Calculated properties

With r2SCAN ΔSCF on r2SCAN+rVV10 geometries, we obtain for an Al atom (bonded to C, and to 2 O of the surface) of intact adsorbed AlMe on hydroxyl-terminated α-Al2O3(0001) at a bridging OH coverage of 15.3 nm⁻² (surface coverage 0.73 nm⁻²) (remark: its lab check passed, but had no case like this; its calibration, in a metal, may not carry over; at best metastable, as a reacted form is lower; a bond of the surface opens) a core-level Al 2p3/2 binding energy (from the vacuum level of the adsorbate-free surface, calibrated to one measured line) of 76.05 eV.